Calculated properties

[HSE06 hybrid DFT] an O vacancy with 2 Al in place of 2 Hf beside it near the interface of monoclinic HfO2(001) on amorphous SiO2, 0.2 Å into the monoclinic HfO2 from interface 1 (remark: one site in one model; its depth differs with its charge): net spin moment, q = +2 = 0.00 μB
[HSE06 hybrid DFT] O vacancy with 2 N in place of 2 O beside it near the interface of amorphous Al2O3 on amorphous SiO2, at a depth of 1.2 Å in amorphous Al2O3 from interface 1 (remark: one site in one model): net spin moment, q = +3 = 1 μB, highest Hirshfeld atomic spin density, on N, q = +3 = 0.77 μB
[HSE06 hybrid DFT] interstitial O near the interface of ZrO2/SiO2 on Si(001), 2.4 Å into the amorphous SiO2 from interface 3, the second interface of SiO2 with ZrO2, bonded to 2 Si at charge 0, bonded to 2 Si at charge -2 (remark: one site in one model; the defect moves or rebonds away from this site): net spin moment, q = -1 = 1 μB, nearest-neighbor distance of the O atom, to Si, charge state -1 = 1.588 angstrom, IAO-based partial atomic charge on O at total charge -1 = -0.93 e, highest Hirshfeld atomic spin density, on O, q = -1 = 0.51 μB
[HSE06 hybrid DFT] missing O atom near the interface of amorphous HfO2 with amorphous In2O3, 3.7 Å deep in the a-In2O3 layer measured from interface 1, bonded to 3 In (remark: one site in one model): net spin moment, q = +2 = 0.00 μB, shortest In-In distance across the vacancy in charge state +2 = 4.17 angstrom
[HSE06 hybrid DFT] Si vacancy near the Si4O5N2/Si(001) interface, 2.1 Å on the Si side of interface 1, site bonded to 4 Si atoms (remark: one site in one model): net spin moment, q = -1 = 1 μB, shortest Si-Si distance across the vacancy in charge state -1 = 2.64 angstrom, highest Hirshfeld atomic spin density, on Si, q = -1 = 0.53 μB
[HSE06 hybrid DFT] interstitial H atom near the interface of HfO2 with GaN(0001), N-face (000-1) GaN against HfO2, interface 2, 0.1 Å into the GaN, neighbours 1 N (charge +1) or 3 Hf (charge -1) (remark: one site in one model): net spin moment, q = -1 = 0.00 μB, nearest-neighbor distance of the H atom, to Hf, charge state -1 = 1.912 angstrom, IAO-based partial atomic charge on H at total charge -1 = -0.19 e
[HSE06 hybrid DFT] N vacancy with added F near the interface of SiO2 on the polar faces of GaN, in the GaN, 5.9 Å away from interface 2 with SiO2, nitrogen face (000-1) (remark: one site in one model): net spin moment, q = +2 = 0.00 μB, nearest-neighbor distance of the F atom, to Ga, charge state +2 = 2.171 angstrom, IAO-based partial atomic charge on F at total charge +2 = -0.44 e
[HSE06 hybrid DFT] single oxygen vacancy with an added NH unit near the amorphous SiO2/amorphous InGaZnO4 heterointerface, at a depth of 2.2 Å in amorphous InGaZnO4 from interface 1 (remark: one site in one model; the passivant doesn't stay bonded at the defect; the defect moves or rebonds away from this site): net spin moment, q = +3 = 1 μB, highest Hirshfeld atomic spin density, on N, q = +3 = 0.60 μB
[HSE06 hybrid DFT] Si on C's site near the interface of Al2O3 on 4H-SiC(0001), 0.5 Å into the 4H-SiC from interface 2, the C face, (000-1), of 4H-SiC against Al2O3, at a site bonded to 1 O + 3 Si (remark: one site in one model): net spin moment, q = 0 = 0.00 μB, nearest-neighbor distance of the Si atom, to O, charge state 0 = 1.655 angstrom, IAO-based partial atomic charge on Si at total charge 0 = 0.39 e
[HSE06 hybrid DFT] an In vacancy near the interface of Al2O3 on cation-terminated In0.5Ga0.5As(001), 6.4 Å into the In0.5Ga0.5As from interface 2, the lower cation-terminated (001) face of In0.5Ga0.5As against Al2O3, at a site bonded to 4 As (remark: one site in one model): net spin moment, q = -2 = 1 μB, shortest As-As distance across the vacancy in charge state -2 = 3.38 angstrom, highest Hirshfeld atomic spin density, on As, q = -2 = 0.45 μB
[HSE06 hybrid DFT] interstitial O defect in the near-interface region of a SiO2/4H-SiC(11-20) stack, d = 3.5 Å into a-SiO2 (interface 1), coordination 1 O + 1 Si for charge +1 and 2 Si for charge -2 (remark: one site in one model; its depth differs with its charge): net spin moment, q = -2 = 0.00 μB, nearest-neighbor distance of the O atom, to Si, charge state -2 = 1.574 angstrom, IAO-based partial atomic charge on O at total charge -2 = -0.94 e
[HSE06 hybrid DFT] O_i point defect near the interface of a-HfO2 on a-Al2O3, 5.1 Å inside a-Al2O3 from interface 2, coordinated by 2 O (q = +2) or 3 Al (q = -2) (remark: one site in one model; the defect moves or rebonds away from this site): net spin moment, q = -1 = 1 μB, nearest-neighbor distance of the O atom, to Al, charge state -1 = 1.797 angstrom, IAO-based partial atomic charge on O at total charge -1 = -0.89 e, highest Hirshfeld atomic spin density, on O, q = -1 = 0.71 μB